Simulation summary

With HISS, we obtain for vacant O site in amorphous InGaZnO4 (3 K/ps quench) (168-atom sample no. 6) (remark: a learned potential made the glass; not checked against measurements) a long-range Em from the lowest-energy site in the +2 charge state of 1.73 eV.